Computed values

Task: estimate the r2SCAN+rVV10 result for Na3Mn4Te6 (C2/m).
Answer: field gradient Vzz (Mn) -1.67 ×10²¹ V/m², field gradient's asymmetry (Mn) 0.73, quadrupole coupling size (Mn) 13.4 MHz and highest NQR line (Mn) 3.69 MHz